DFT results

crystal  symmetry  system  theory  surface energy per unit area [J/m²]
CdHg4SSe4  Imm2  (010) surface, 8.6 Å film  SevenNet-l3i5 (machine-learned potential)  0.15
zirconium niobium silicide ZrNbSi  Pnma, orthorhombic  (010) surface, d_slab = 7.2 Å  PBEsol  2.56